Simulation summary

| formula | system | functional | result |
|---|---|---|---|
| gaseous BMe2(OCH2CF3)⁺ | doublet, cation of: dimethyl(2,2,2-trifluoroethoxy)borane | ωB97X-D3(BJ) | B Hirshfeld charge 0.33 e; least positive Hirshfeld group charge among the methyl ligands 0.22 e; maximum Hirshfeld charge on a single methyl ligand 0.28 e; Hirshfeld charge on the 2,2,2-trifluoroethoxo ligand 0.17 e; Hirshfeld spin population ρ$_{spin}$(B) 0.16; minimum Hirshfeld spin population of an individual coordinated methyl group 0.26 |
| gaseous BH2(NMe2)⁺ | doublet, cation of: (dimethylamino)borane | ωB97X-D3(BJ) | B Hirshfeld charge 0.32 e; net Hirshfeld charge on each monatomic H ligand of the central B 0.00 e; NMe₂ fragment Hirshfeld charge 0.67 e; Hirshfeld spin population ρ$_{spin}$(B) 0.07; Hirshfeld ρ$_{s}$ per terminal H at the central B 0.03; integrated spin density on the dimethylamido moiety (Hirshfeld partitioning) 0.87 |
| gaseous B(vinyl)3⁻ | doublet, anion of: trivinylborane | ωB97X-D3(BJ) | B Hirshfeld charge -0.01 e; Hirshfeld charge on each vinyl ligand -0.33 e; Hirshfeld spin population ρ$_{spin}$(B) 0.30; Hirshfeld spin population on each vinyl ligand 0.23 |
| gaseous BH3(OMe2)⁺ | doublet, cation of: (dimethyl ether)trihydridoboron | ωB97X-D3(BJ) | B Hirshfeld charge 0.17 e; lowest partial atomic charge (Hirshfeld) on a lone hydrogen attached to the central boron -0.02 e; highest Hirshfeld (stockholder) charge on a single-atom hydrogen ligand of the boron center 0.09 e; Hirshfeld charge on the dimethyl ether ligand 0.67 e; Hirshfeld spin population ρ$_{spin}$(B) 0.37; minimum Hirshfeld spin population ρ$_{s}$ among H atoms bonded only to the central B 0.01 |